Fe_Ga in InGaZnO4 in #10 (Ga and Zn ordered in rows, charge +1, spin 2, about Cs symmetry, nucleus: O with 1 Fe at 1.83 Å and 2 Zn at 2.00 Å, 1.83 Å from the atom with the most spin) was studied in hybrid DFT (HSE06) (remark: the sign means little, as η is near 1), where its quadrupolar coupling constant χ of oxygen-17 equals -3.87 MHz and its ηQ equals 0.90. Within PBEsol at r2SCAN's lattice, the Mg_Si–P_Si complex in beta-Si3N4 (charge state -1, C1 symmetry) (remark: further local modes may be missing) is found to have a shortest P–N bond length at the defect of 1.575 Å. Within r2SCAN+rVV10//rev-vdW-DF2, the reaction cyclo[CH(SiH2)CHCHCHCH]* → (Cp)* + SiH2* on Si-terminated ZrSi2(021) (axes c < a < b) (remark: the same calculation in rev-vdW-DF2 missed its lab check) is found to have a barrier height from the adsorbed reactant to the transition state of 0.78 eV. Within HSE06-D3(BJ)//r2SCAN+rVV10, MoO2Cl2 adsorbed on a full inhibitor layer of (diethylamino)trimethylsilane (bound by SiMe3(NEt2) + H* → SiC3H9* + C4H11N; 2.8 per nm²), less one molecule per cell, on OH-terminated amorphous SiO2 (4.1 OH nm⁻²) (1.45 nm² of surface per supercell) (remark: not checked against measurements; one patch of a glass that a learned potential made; the slab has a lower form) is found to have a molecular adsorption energy (negative if bound) of -0.63 eV. An ordered monolayer of the amine C8H19N (R-NH2 → RNH2*, R = octyl) on bare monoclinic WO3(001) (1.84 molecules per nm², 1 per cell) was studied in BEEF-vdW on rev-vdW-DF2 geometries (remark: not checked against measurements), where its per-molecule reaction energy ΔEr (from the uncoated surface and gaseous reactant, ΔEr < 0 favorable) equals -1.57 eV. Within HISS, O vacancy near the amorphous Al2O3/amorphous InGa3Zn2O8 interface (distance to interface 1 = 3.2 Å, in a-Al2O3, Al coordination number 4) (remark: one site in one model; one charge is only metastable; a lower structure may be missing; the same calculation in HSE06 missed its lab check) is found to have a trap energy ET − EV for the +2/+1 transition, with respect to the a-InGa3Zn2O8 valence band of 4.88 eV and a trap energy ET − EV for the +2/0 transition, with respect to the a-InGa3Zn2O8 valence band of 4.71 eV. The reaction 1/2 Br2(g) → Br(surface) on initially bare Si0.5Ge0.5(100), with buckled dimers (p(2×2)), after adsorbing 3.3 Br per nm² (periodic surface cell, 1.23 nm² in area) was studied in RPA@PBEsol//r2SCAN+rVV10 (remark: r2SCAN+rVV10 missed its lab check on metals; one random arrangement of the alloy), where its integral reaction energy at this coverage, averaged from zero coverage equals -2.12 eV. the reaction Ru(tmm)* + O* → Ru* + CH2C(CH2)CH2O* on Ru(10-15) (tmm: trimethylenemethane) was studied in harmonic transition-state theory on rev-vdW-DF2 (remark: this method missed its lab check on barriers; only an estimate, as no saddle converged), where its log10 of the forward rate coefficient in s⁻¹ per surface site at 200 °C, for unit coverages of the reactants equals -11.0, its log10 of the forward rate coefficient in s⁻¹ per surface site at 300 °C, for unit coverages of the reactants equals -6.9, its log10 of the forward rate coefficient in s⁻¹ per surface site at 400 °C, for unit coverages of the reactants equals -4.0 and its log10 of the reverse rate constant in s⁻¹ at 300 °C, per site at unit coverages equals 4.0. Within r2SCAN+rVV10, an O atom (in C8H8O2Ru; bonded to C; one of 2 alike) of reacted tricarbonyl(1,3-cyclohexadiene)ruthenium (split into C8H8O2Ru (on Cu) and CO (on Cu)) on bare Cu(111) (coverage 1.14 per nm²) (remark: other products may be lower) is found to have a bond distance R(O–C) of 1.16 Å and a vertical offset Δz from the highest non-H atom of the pre-adsorption surface of 2.8 Å. The reaction Cl* + H* → HCl(g) (recombinative desorption) at neighbouring atoms of two dimers in one row (Ge-Cl and Ge-H) on otherwise H-covered Si0.75Ge0.25(001)-2×1, strained to the lattice of Si (−1.0%) (2.36 nm² cell) was studied in RPBE//r2SCAN+rVV10 (remark: not checked against measurements; one random arrangement of the alloy), where its reaction energy to the separated products equals 1.94 eV. interstitial H in the subsurface of Si-terminated tetragonal MoSi2(112) (1.2 × 10¹⁴ H atoms/cm², most stable position down to a depth of 2.15 Å) was studied in rev-vdW-DF2, where its max. host atom displacement equals 0.52 Å and its deformation energy E_def of the host lattice equals 0.46 eV. the Pd3Si-terminated Fe2P-type Pd2Si(0001) / 7.4 Cl atoms per nm² / Pd3Si2-terminated Fe2P-type Pd2Si(0001) junction (sequence from the lowest layer up, close-packed rows parallel, top and bottom leads aligned) was studied in DFT (r2SCAN) (remark: this method missed its lab check; an idealized interface; the parted faces rebuild), where its work of separation for the easiest cleavage plane equals 0.57 J m⁻². [Ti(OH)4(H2O)2](aq) + CH3O3S⁻(aq) + H⁺(aq) ⇌ [Ti(CH3O3S)(OH)3(H2O)2](aq) + H2O (ligand, in any protonation state: methanesulfonate) was studied in PBE0-D3(BJ)/SMD//B3LYP-D4 with no outer waters and a literature proton hydration energy (remark: not checked against measurements, and ωB97M-V/SMD's mean absolute error on binding constants is 8.1 log units), where its decadic logarithm of Keq at 25 °C equals 7.5. the gas-phase dissociative electron attachment e⁻ + HNEt2 → CH3CHNHCH2CH3⁻ + H (parent molecule: diethylamine) was studied in ωB97M-V//ωB97X-D3(BJ) (remark: not checked against measurements), where its thermochemical onset at 0 K equals 4.22 eV. B on C's site next to B on Si's site in 4H-SiC in P63mc (4H polytype, charge -1, spin 1/2, on the hexagonal site of Si and the quasi-cubic site of C, about Cs symmetry, nucleus: Si with 4 C at 1.89 to 1.92 Å, 3.05 Å from the atom with the most spin) was studied in DD-PBE0 on HSE06 geometries (remark: the isotropic part lacks core polarization), where its isotropic ²⁹Si hyperfine parameter A_iso equals -10.7 MHz and its axial spin-dipolar term b of the ²⁹Si A-tensor (A∥ = a_iso + 2b) equals -2.47 MHz. Within DFT (r2SCAN), Ge in #227 (biaxial tension, εxx = εyy, σzz = 0, z ⊥ (100)) is found to have a lowest normal-mode frequency of a small supercell at biaxial strain ε = 14% (centre-of-mass translations omitted, negative for an unstable mode) of 1.94 THz.